Calculated properties

crystal  system  functional  remark  log10 of the reaction probability per collision (250 °C)
bare TiN(100)  reaction Ru(EtCp)(dmpd) → Ru(EtCp)* + dmpd* (Ru(EtCp)(dmpd) = (2,4-dimethylpentadienyl)(ethylcyclopentadienyl)ruthenium) at a full inhibitor layer of aniline (bound by aniline → C6H6N* + ½ H2; 4.5 per nm²), less one molecule per cell,, 1.78 nm² cell, gas at 10 Pa  transition-state theory on r²SCAN+rVV10  not checked against measurements; a structure isn't fully relaxed; from a constrained structure, not a true saddle; the inhibitors move aside, over an unknown barrier; with estimated vibrations  -40.3
bare W(110)  reaction Hf(NO3)4 → HfN3O10* + O* + NO* (in which further bonds part too), 1.13 nm² cell, gas at 10 Pa  transition-state theory on r²SCAN+rVV10  this method missed its lab check on sticking probabilities; a lower, reacted state exists; an upper limit; no saddle was found  0.0